With DFT-PBEsol, we obtain for hexagonal Hg2 La1 (space group P6/mmm, #191) (remark: without LO-TO splitting) a highest zone-center phonon of 121 cm-1.
Calculations on orthorhombic Li3 Se2 Ta1 Te2 (space group Cmm2, #35) with DFT-PBEsol (remark: without LO-TO splitting) yield a highest zone-center phonon of 395 cm-1.